First-principles data

Task: estimate the DFT-r2SCAN result for hexagonal Sn2Zn3CuPt [P63/mmc].
Answer: ρ × λ (worst axis) 25.7 ×10⁻¹⁶ Ω m²

Task: estimate the DFT-r2SCAN result for rhombohedral K2PoO6H6 [R-3].
Answer: electric field gradient Vzz at K -0.40 ×10²¹ V/m², EFG asymmetry parameter η at the K site 0.00, size of the K NMR quadrupolar coupling CQ 0.590 MHz, highest NQR transition frequency for K 0.295 MHz, electric field gradient Vzz at Po -12.3 ×10²¹ V/m² and EFG asymmetry parameter η at the Po site 0.00

Task: estimate the DFT-r2SCAN result for orthorhombic ZnNi3 [Cmmm].
Answer: 400–700 nm absorption cross section per volume of a sphere in water in the small-particle limit 19 μm²/μm³ and 700–1350 nm absorption cross section per volume of a sphere in water in the small-particle limit 3.9 μm²/μm³

Q: What does DFT-r2SCAN give for tetragonal Ag2Gd [I4/mmm]?
A: The number of 5d electrons per gadolinium atom in filled states is 2.4, the normalized first moment of the occupied Gd 5d projected density of states about EF is -2.24 eV, the number of 4f electrons per gadolinium atom in filled states is 7.0, the normalized first moment of the occupied Gd 4f projected density of states about EF is -5.81 eV, the number of 4d electrons per silver atom in filled states is 9.7 and the normalized first moment of the occupied Ag 4d projected density of states about EF is -5.15 eV.

Task: estimate the DFT-r2SCAN result for the 193Ir Mössbauer spectrum of tetragonal ZnIr3La2P4 [P-4m2].
Answer: average Mössbauer isomer shift (IS) referenced to iridium metal 0.05 mm/s

Task: estimate the DFT-r2SCAN result for Mn2NbGa [P4/mmm].
Answer: magnetic polarization J 0.92 T and spin polarisation at the Fermi level 11 %

Q: What does DFT-r2SCAN give for orthorhombic IrCr5V6 [Immm]?
A: The DOS at the Fermi level is 0.59 per eV per atom.

Task: estimate the DFT-r2SCAN result for tetragonal ZnPt3V2 [P4/mmm].
Answer: first-neighbor distance r(V–Pt) 2.69 Å and first-neighbor distance r(Pt–Zn) 2.70 Å

Q: What does DFT-r2SCAN give for trigonal InRuCsH6 [P312]?
A: The calculated bandgap is 2.46 eV.

Task: estimate the DFT-r2SCAN result for cubic Al2Y6CN [Fm-3m].
Answer: R(450 nm) 58 %, R(550 nm) 50 %, R(633 nm) 52 % and R(650 nm) 53 %

Q: What does DFT-r2SCAN give for tetragonal Pd5ScP [P4/mmm]?
A: The elastic stiffness C11 is 240 GPa, the elastic stiffness C12 is 160 GPa, the elastic stiffness C13 is 117 GPa, the elastic stiffness C33 is 270 GPa, the elastic stiffness C44 is 53.6 GPa and the elastic stiffness C66 is 92.6 GPa.

Q: What does DFT-r2SCAN give for Ni2PdZn3 [P4/mmm] (remark: metallic, and in good metals electrons carry most of the heat)?
A: The ratio of bulk modulus to shear modulus is 2.82, the compressional wave velocity is 5.12 km s⁻¹, the shear-wave speed cs is 2.51 km s⁻¹, the vm is 2.82 km s⁻¹, the Debye temperature is 363 K and the minimum lattice contribution to the thermal conductivity is 1.1 W/mK.